Computed values

r2SCAN meta-GGA run on PbCd₃S₄ in Pm, (001)-plane biaxial strain: +2.25%, cell clamped out of plane finished: direction-averaged hole mass mh (harmonic mean) = 0.872 m₀, ΔE vs. the undeformed cell = 8.598 meV/atom, average in-plane stress (tensile positive) = 2.388 GPa